DFT results

- bcc iron (001) surface, 9.8 Å film: AM05 net magnetization 2.48 μB/atom
- BaCr2As2 (101) surface [No. 139], 3.9 Å film: DFT-PBE (remark: not the ground state) net magnetization 1.60 μB/atom
- carbon (C) [No. 227], point defect F_C, 1 in 32: RPBE calculated largest spacing between adjacent energy levels near the Fermi level 1.409 eV, calculated electronic gap between occupied and empty levels 0.000 eV; vs expt.: C (diamond, Fd-3m): band gap 5.47 eV (undoped)
- ordered Zr1.5Ti0.5N (010) surface [No. 38], 7.7 Å film: DFT-PBE mean distance to the closest neighbouring atom 2.171 angstrom, slab thickness d between the centres of the outermost atoms 6.615 angstrom, minimum interatomic distance 2.106 angstrom
- VNbO4 (100) surface [No. 44], 7.9 Å film: SevenNet-l3i5 (machine-learned potential) surface energy per unit area 0.44 J/m2
- Ag5Pb2O6 [No. 162], point defect v_Pb[0], 26-atom cell, from the pure elements: SevenNet-l3i5 (machine-learned potential) defect formation energy 4.65 eV
- rock-salt MgS [Fm-3m], (001) surface, 15.7 Å film: DFT-PBEsol EA 2.79 eV
- TlI, sheet: DFT-HSE06 EA 2.33 eV
- lonsdaleite germanium (0001) surface, 6.7 Å film, hydrogen-capped: DFT-PBE calculated E_gap 0.41 eV
- t-zirconium oxide (100) surface, 5.4 Å film: DFT-PBE EA 2.30 eV; vs expt.: ZrO2 (phase not stated): electron affinity 2.07 eV
- MgCdTe2 [P3m1], Bi substituting for Te (next to 3 Cd and 1 Mg), 1 in 18: HSEsol (remark: doubtful) net μ_spin per cell 1 μ_B
- GeHfO4 [No. 186]: DFT-PBE a-axis length 6.020 angstrom, c-axis lattice parameter 9.818 angstrom
- ordered W0.5Mo0.5Se0.5Te1.5 [No. 156], point defect Bi_Se, 1 in 4: optB88-vdW calculated largest spacing between adjacent energy levels near the Fermi level 0.418 eV, calculated electronic gap between occupied and empty levels 0.000 eV
- sudovikovite (platinum diselenide): DFT-r2SCAN (remark: doubtful: the average over energy may be far from the value at the Fermi level itself, and can even change the other way) DOS within ~0.4 eV of EF 0.215 states/eV per atom
- MnSb4 (110) surface [No. 12], 7.9 Å film: DFT-PBE surface energy per unit area 0.64 J/m2
- rhombohedral aluminium carbide, point defect C_Al[0] (4-fold site), under -1.5% of biaxial strain in the (0001) plane, 28-atom cell, C-rich: DFT-PBEsol defect formation energy 5.23 eV